DFT results

H-passivated 4H-SiC(0001), one H per surface Si, after H→I exchange of 12.2 atoms per nm², reaction H(surface) + HI(g) → I(surface) + H2(g), 0.98 nm² supercell | r2SCAN+rVV10 (remark: this method missed its lab check on metals; a rebuilt layer, which a real surface needn't reach; on the hexagonally stacked one of this polytype's two terraces) | mean reaction energy (from zero up to this coverage) 0.73 eV | mean reaction energy (from 9.2 per nm² up to this coverage) 2.31 eV
initially unpassivated rhodium (100) surface with iodine adsorbed to an areal density of 7.0 atoms/nm², reaction 1/2 I2(g) → I(surface), 1.15 nm² supercell | r2SCAN+rVV10 (remark: this method missed its lab check; its electronic state is in doubt; r2SCAN+rVV10's magnetism here may be an artefact) | mean reaction energy (from zero up to this coverage) -2.40 eV | mean reaction energy (from 3.5 per nm² up to this coverage) -1.79 eV